Calculated properties

With PBE, we obtain for ordered Na₃.₅Li₀.₅B₂O₅ (P1) an energy relative to the composition-weighted average of Na₄B₂O₅ and Li₄B₂O₅ in their C2/c forms of 11.56 meV per atom.